Formula  Symmetry  Method  Remark  Formation energy referenced to the P6̄m2 phases of LiO and NaO [meV/atom]
LiNa₅O₆  R32, rhombohedral  GGA-PBEsol  doubtful: the cell and its end members may not have kept one structure  65.10